Simulation summary

Compound	System	Theory	Remark	Result
bare amorphous Al$_2$O$_3$ substrate	surface Al atom (bonded to 4 O, and to Cl of the adsorbate; 1.0 Å below the adsorbate-free surface's top heavy atom) beside reacted SiCl4 (split into Cl2Si (on O) and 2 × Cl (on Al)), at a coverage of 0.90/nm²	r2SCAN on r2SCAN+rVV10 geometries	one small patch, and a learned potential made the glass; other products may be lower	Al Bader charge (ground state) 2.48 e; QTAIM charge of Al in the presence of the core hole, including the hole's charge 2.87 e
AlN	pair made of an O-on-N substitution and a Ge-on-Al substitution, charge 0, atom: Al with 1 O at 1.81 Å and 3 N at 1.89 to 1.90 Å, 1.8 Å from the defect	r²SCAN	-	net Bader charge on Al in the ground state 2.42 e; Δq$_{Bader}$(Al) relative to the pristine bulk 0.01 e
bare RuAl (110) substrate	surface Al atom (bonded to 6 Ru and 3 Al, and to 2 Si of the adsorbate; level with the adsorbate-free surface's top heavy atom) beside reacted trisilylamine (split into H4NSi3 (on Al and Ru) and 5 × H (on Ru)), at a coverage of 1.00/nm²	r2SCAN on r2SCAN+rVV10 geometries	other products may be lower	Al Bader charge (ground state) 2.01 e; QTAIM charge of Al in the presence of the core hole, including the hole's charge 0.59 e
uncovered (111) face of aluminum	surface Al atom (bonded to 9 Al, and to Cl of the adsorbate; 0.1 Å above the adsorbate-free surface's top heavy atom) beside reacted SiCl4 (split into Cl3Si (on Al) and Cl (on Al)), at a coverage of 0.91/nm²	r2SCAN on r2SCAN+rVV10 geometries	other products may be lower	Al Bader charge (ground state) 0.33 e; QTAIM charge of Al in the presence of the core hole, including the hole's charge -0.98 e